Calculated properties

## tetragonal H4Rb2Zn (I4/mmm)
rSCAN results
remark: doubtful: it includes the strain energy of another functional's geometry
formation enthalpy: -0.16 eV/atom